Computed values

crystal & symmetry & system & theory & remark & result \\
\hline
cubic FeZrF$_6$ & - & neutral Zr vacancy ($\mathrm{V_{Zr}}$), 32-atom cell & r2SCAN meta-GGA & doubtful: the smearing may have much effect on the result & total spin magnetic moment of the cell 19.43 Bohr magnetons \\
tetragonal Ca$_2$B$_2$SiO$_7$ & No. 113 & Y substitutional on Ca ($\mathrm{Y_{Ca}}$), 1 in 8 & r2SCAN+D3(BJ) & - & total spin magnetic moment of the cell 1 Bohr magnetons; maximum site-projected spin moment 0.265 Bohr magnetons \\
trigonal SnSi$_{11}$ & No. 157 & neutral Si vacancy ($\mathrm{V_{Si}}$) (site 2 of 5), 36-atom cell & r2SCAN meta-GGA & doubtful & total spin magnetic moment of the cell 0.250 Bohr magnetons; maximum site-projected spin moment 0.030 Bohr magnetons \\
orthorhombic BiCrO$_3$ (bismuth chromite) & No. 62 & Sb substitutional on Bi ($\mathrm{Sb_{Bi}}$), 1 in 8 & DFT-LDA & not the ground state & total spin magnetic moment of the cell 24 Bohr magnetons; maximum site-projected spin moment 2.959 Bohr magnetons \\
Ba2AlNbO6 & P4/mmm & neutral Al interstitial, 30-atom cell & r2SCAN meta-GGA & doubtful: the moment doesn't fit the electron count, so bands are partly filled on this k-mesh & total spin magnetic moment of the cell 2.625 Bohr magnetons; maximum site-projected spin moment 0.481 Bohr magnetons \\
Na2PbI4 & Cmmm & Ag substituting for Pb, 1 in 4 & r2SCAN meta-GGA & - & total spin magnetic moment of the cell 1 Bohr magnetons; maximum site-projected spin moment 0.202 Bohr magnetons \\
rhombohedral KNa$_2$BiBr$_6$ & No. 146 & neutral Na vacancy ($\mathrm{V_{Na}}$) (site 2 of 2), 30-atom cell & r2SCAN+D3(BJ)-ATM & - & total spin magnetic moment of the cell 1 Bohr magnetons; maximum site-projected spin moment 0.096 Bohr magnetons \\
cubic Ca$_2$Nb$_2$O$_7$ (calcium pyroniobate) & No. 227 & Fe substitutional on Nb ($\mathrm{Fe_{Nb}}$), 1 in 8 & vdW-DF2 & - & total spin magnetic moment of the cell 2.998 Bohr magnetons; maximum site-projected spin moment 2.182 Bohr magnetons \\
ZnTe & P6422 & Ti substituting for Zn, 1 in 12 & PBEsol+SOC & doubtful: the moment doesn't fit the electron count, so bands are partly filled on this k-mesh & total spin magnetic moment of the cell 1.886 Bohr magnetons; maximum site-projected spin moment 1.358 Bohr magnetons; largest absolute orbital contribution to an atom's magnetic moment 0.051 Bohr magnetons \\
tetragonal Co$_5$Pd$_3$ & No. 139 & Ni substitutional on Co ($\mathrm{Ni_{Co}}$) (next to 8 Co and 4 Pd), 5% Ni & r2SCAN meta-GGA & doubtful: differences from other cells or methods may come from unequal k-meshes, smearings or other settings & total spin magnetic moment of the cell 42.32 Bohr magnetons \\
Sr2CrNbO6 & C2/m & neutral O vacancy (5-fold site), 30-atom cell & GGA-PBEsol & not the ground state & total spin magnetic moment of the cell 9 Bohr magnetons; maximum site-projected spin moment 2.518 Bohr magnetons \\
Rb3SbF6 & R3 & Sn substituting for Sb, 1 in 4 & AM05 & - & total spin magnetic moment of the cell 1 Bohr magnetons; maximum site-projected spin moment 0.395 Bohr magnetons \\
zinc-blende ZnS & - & As substitutional on Zn ($\mathrm{As_{Zn}}$), 1 in 27 & B1WC & - & total spin magnetic moment of the cell 1 Bohr magnetons; maximum site-projected spin moment 0.271 Bohr magnetons \\
hcp Fe & P63/mmc & Ti substituting for Fe, 1 in 36 & GGA-PBEsol & doubtful: the cells may be in different spin or electronic states, so their differences needn't come from the stated change & total spin magnetic moment of the cell 0.819 Bohr magnetons \\
scheelite-type strontium molybdate & No. 88 & Co substitutional on Mo ($\mathrm{Co_{Mo}}$), 1 in 8 & r2SCAN meta-GGA & doubtful & total spin magnetic moment of the cell 3 Bohr magnetons; maximum site-projected spin moment 1.754 Bohr magnetons \\
Ba2SeTe & R-3m & Bi substituting for Te, 1 in 7 & PBEsol+D3 & - & total spin magnetic moment of the cell 1 Bohr magnetons; maximum site-projected spin moment 0.553 Bohr magnetons \\
trigonal In$_2$Al$_4$P$_5$Sb & No. 156 & neutral Al vacancy ($\mathrm{V_{Al}}$) (site 4 of 4), 36-atom cell & DFT-LDA & doubtful: the moment doesn't fit the electron count, so bands are partly filled on this k-mesh & total spin magnetic moment of the cell 1.224 Bohr magnetons; maximum site-projected spin moment 0.277 Bohr magnetons \\
monoclinic SrCaSiO$_4$ (calcium strontium orthosilicate) & No. 11 & Sb substitutional on Si ($\mathrm{Sb_{Si}}$), 1 in 4 & vdW-DF2 & - & total spin magnetic moment of the cell 1 Bohr magnetons; maximum site-projected spin moment 0.284 Bohr magnetons \\
rhombohedral HgMnF$_6$ & No. 148 & neutral F vacancy ($\mathrm{V_{F}}$), 32-atom cell & GGA-PBEsol & - & total spin magnetic moment of the cell 13 Bohr magnetons; maximum site-projected spin moment 3.180 Bohr magnetons \\
Ca2Bi2O7 & Imma & Ti substituting for Bi (site 2 of 2), 1 in 8 & r2SCAN+rVV10 & - & total spin magnetic moment of the cell 1 Bohr magnetons; maximum site-projected spin moment 0.184 Bohr magnetons \\
tetragonal ordered Hg$_{0.5}$Zn$_{0.5}$SnSb$_2$ & No. 82 & Fe substitutional on Sn ($\mathrm{Fe_{Sn}}$) (site 2 of 2), 1 in 8 & GGA-PBEsol & doubtful: the moment doesn't fit the electron count, so bands are partly filled on this k-mesh & total spin magnetic moment of the cell 2.73 Bohr magnetons; maximum site-projected spin moment 2.305 Bohr magnetons \\
tetragonal LiCaUF8 & No. 82 & neutral interstitial He (He_i), 33-atom cell & N12 & - & total spin magnetic moment of the cell 3 Bohr magnetons; maximum site-projected spin moment 1.017 Bohr magnetons \\
Rb6HgS4 & P63mc & N substituting for S (8-fold site), 1 in 16 & GGA-PBEsol & - & total spin magnetic moment of the cell 1 Bohr magnetons; maximum site-projected spin moment 0.737 Bohr magnetons \\
tetragonal ordered Hg$_{0.5}$Zn$_{0.5}$Se$_{0.75}$Te$_{0.25}$ & No. 115 & Fe substitutional on Zn ($\mathrm{Fe_{Zn}}$), 1 in 8 & r2SCAN meta-GGA & - & total spin magnetic moment of the cell 4.074 Bohr magnetons; maximum site-projected spin moment 3.498 Bohr magnetons \\